Calculated properties

Th2CN (R-3m, No. 166) by linear response in PBEsol, with spin-orbit coupling => electron-phonon coupling λ, with spin-orbit coupling 0.97
LaBi2 (C2/m, No. 12) by linear response in PBEsol, with spin-orbit coupling => electron-phonon coupling λ, with spin-orbit coupling 0.40